First-principles data

Formula, Space group, System, Functional, Remark, Top optical phonon [cm-1]
WC-type TaC, -, shear strain of +2.25% between the [11-20] and [1-100] directions, r2SCAN, without LO-TO splitting, 504
Zr2BiSb, R3m, uniaxial strain ε = -0.75% along [0001], PBEsol, without LO-TO splitting, 221
MgHg3S4, C2/m, -, PBEsol, without LO-TO splitting, 315
BaMgPdCd, R3m, -, MACE-MPA-0 (machine-learned potential), without LO-TO splitting, 228